- Mo-for-Ni substitution at the Σ5 (310)[001] STGB of fluorite NiSi<sub>2</sub>, solute coverage of one atom per 0.92 nm²: r²SCAN (remark: not checked against measurements; the solute relaxes over 1 Å off that site) segregation energy at the most stable site, relative to a substitutional site in bulk NiSi<sub>2</sub> (negative = favorable segregation) -0.96 eV